At the HISS level, Be on Si's site in 3C-SiC (F-43m) (net spin 1 μB at charge -1 and 0 μB at charge -2) (remark: this method missed its lab check) shows an ε(−1/−2) − E_v of 1.58 eV and an E_c − ε(−1/−2) of 1.17 eV. Experimentally, SiC (6H, P63mc) has a defect level above the valence band of 0.6 eV (for Be, acceptor, second level, thermal ionisation). Experimentally, SiC (phase not stated) has a defect level above the valence band of 0.42 eV (for Be, Hall mobility, acceptor, one of two levels of double acceptor, simplified analysis, Hall measurements).
According to r2SCAN with HSE06 band edges + a polaron self-interaction correction, a K atom occupying an Al lattice site (K_Al) in normal spinel magnesium aluminium oxide (remark: the host's gap may be too narrow) has an ε(−1/−2) − E_v of 2.78 eV and an E_c − ε(−1/−2) of 4.40 eV.
At the PBEsol on r2SCAN geometries level, an extra Rh atom in amorphous GeO2 (mean over cells' lowest sites) (remark: not checked against measurements; a learned potential made the glass) shows an ε(+3/+2) − E_v of 0.27 eV and an ε(0/−1) − E_v of 2.74 eV.
At the DD-RSH-CAM level, a Sc atom occupying a Hf lattice site (Sc_Hf) in ordered Hf0.5Zr0.5O2 (P2_1) (atomically ordered alloy) (remark: less sure for a partly filled d or f shell; this method missed its lab check) shows an ε(+1/−1) − E_v of 1.75 eV and an E_c − ε(+1/−1) of 4.97 eV.